DFT results

Al2Os in P6222
functional: r2SCAN
density: 9.76 g/cm³
cohesive energy: 5.71 eV/atom

LiCaPt2Cd in Pmmn
functional: r2SCAN
density: 9.63 g/cm³
cohesive energy: 3.93 eV/atom
states at Fermi level: 0.30 per eV per atom

GeHCl3 in Pnma
functional: r2SCAN+rVV10
density: 2.51 g/cm³
energy above competing phases: -7 meV/atom
cohesive energy: 2.94 eV/atom

marcasite-type RuP2 in Pnnm
functional: r2SCAN
density: 6.19 g/cm³
energy above competing phases: -76 meV/atom
cohesive energy: 5.05 eV/atom
experiment: density = 6.256 g/cm³ (loellingite, 298 K)

Cs2Ti2O5 (cesium dititanate) in R32
functional: r2SCAN
density: 3.44 g/cm³
cohesive energy: 5.64 eV/atom

CdMgSiS4 in I-4
functional: r2SCAN
density: 3.05 g/cm³
energy above competing phases: 62 meV/atom
cohesive energy: 3.75 eV/atom

PtMnSr2O6 in Fm-3m
functional: r2SCAN+U
density: 7.27 g/cm³
energy above competing phases: 96 meV/atom
states at Fermi level: 0.34 per eV per atom

TiBN in Cmcm
functional: r2SCAN
density: 4.75 g/cm³
cohesive energy: 6.43 eV/atom
states at Fermi level: 0.23 per eV per atom

Ta2B9 in P31m
functional: r2SCAN
density: 8.24 g/cm³
cohesive energy: 6.41 eV/atom
states at Fermi level: 0.274 per eV per atom

FeNaRb2F6 in Fm-3m
functional: r2SCAN
density: 4.02 g/cm³
energy above competing phases: -47 meV/atom
cohesive energy: 4.21 eV/atom

CuMgP in Pnma
functional: r2SCAN+rVV10
density: 4.52 g/cm³
energy above competing phases: -21 meV/atom
cohesive energy: 3.68 eV/atom

CaBeF4 (calcium tetrafluoroberyllate) in I41/amd
functional: PBE
density: 2.77 g/cm³
energy above competing phases: -28 meV/atom
cohesive energy: 5.33 eV/atom

TiReOsSi in F-43m
functional: PBE
density: 13.44 g/cm³
energy above competing phases: 142 meV/atom
cohesive energy: 6.97 eV/atom
states at Fermi level: 0.44 per eV per atom

CeLiCs2I6 in Fm-3m
functional: r2SCAN+U
density: 4.29 g/cm³
energy above competing phases: 8 meV/atom

ZrGeTe in I4/mmm
functional: r2SCAN
density: 7.37 g/cm³
cohesive energy: 4.78 eV/atom
states at Fermi level: 0.29 per eV per atom
experiment: ZrGeTe (tetragonal, P4/nmm): density = 7.66 g/cm³ (X-ray density)

W2La3Li3O12 in P1
functional: r2SCAN
density: 6.75 g/cm³
cohesive energy: 6.27 eV/atom

Fe2NiF6 in P1
functional: r2SCAN+U
density: 4.12 g/cm³
energy above competing phases: 94 meV/atom

Tl2AgAsSe4 in I-42m
functional: r2SCAN+rVV10
density: 7.06 g/cm³
energy above competing phases: 17 meV/atom
cohesive energy: 2.97 eV/atom

LiK2CsSe4 in Ccce
functional: r2SCAN
density: 3.15 g/cm³
cohesive energy: 2.84 eV/atom

Cr3Ag4K2O12 in P1
functional: r2SCAN
density: 4.29 g/cm³
energy above competing phases: 25 meV/atom
cohesive energy: 4.22 eV/atom

PtTeCl in P-1
functional: r2SCAN+D4
density: 7.63 g/cm³
energy above competing phases: 209 meV/atom

W3Zn2K2O12 in C2
functional: r2SCAN
density: 4.25 g/cm³
cohesive energy: 5.45 eV/atom

IrCoMnGe in F-43m
functional: r2SCAN
density: 12.10 g/cm³
energy above competing phases: -8 meV/atom
cohesive energy: 5.09 eV/atom
states at Fermi level: 0.25 per eV per atom

Pb3La5Sb in P63/mcm
functional: r2SCAN
density: 7.73 g/cm³
energy above competing phases: 76 meV/atom
cohesive energy: 4.33 eV/atom
states at Fermi level: 0.29 per eV per atom

LiCu3Tc2O6 in C2/m
functional: r2SCAN
density: 5.94 g/cm³
energy above competing phases: 5 meV/atom
cohesive energy: 4.88 eV/atom

Ba2TiO4 (dibarium titanate) in Ama2
functional: r2SCAN
density: 5.00 g/cm³
energy above competing phases: 56 meV/atom
cohesive energy: 6.10 eV/atom
experiment: Ba2TiO4 (P21/c): density = 5.3 g/cm³ (pycnometric)

Pb(OH)2 in Aea2
functional: r2SCAN+rVV10
density: 5.80 g/cm³
energy above competing phases: 69 meV/atom
cohesive energy: 3.78 eV/atom
experiment: Pb(OH)2 (phase not stated): density = 5.69 g/cm³

Ac3LuTe6 in R-3c
functional: r2SCAN+rVV10
density: 7.65 g/cm³
energy above competing phases: 75 meV/atom
cohesive energy: 4.89 eV/atom

Fe5CuO8 in R-3m
functional: r2SCAN
density: 5.37 g/cm³
cohesive energy: 5.09 eV/atom
states at Fermi level: 0.428 per eV per atom

BaTiOF4 in Pbcm
functional: r2SCAN
density: 4.70 g/cm³
energy above competing phases: -25 meV/atom
cohesive energy: 5.78 eV/atom

UB4 (uranium tetraboride) in P4/mbm
functional: r2SCAN
density: 9.25 g/cm³
energy above competing phases: -111 meV/atom
cohesive energy: 6.61 eV/atom
states at Fermi level: 0.11 per eV per atom
experiment: density = 9.32 g/cm³ (298 K), cohesive energy = 6.36 eV per atom (tetragonal, atomization energy from thermochemical data at 298 K)

fluorite-type uranium dinitride
functional: PBE
density: 12.02 g/cm³
cohesive energy: 6.94 eV/atom
experiment: density = 11.73 g/cm³ (cubic, theoretical (full) density)